Calculations on GeSi3C3Sn (C2) with PBEsol0 yield a theoretical direct gap Eg,dir of 1.729 eV.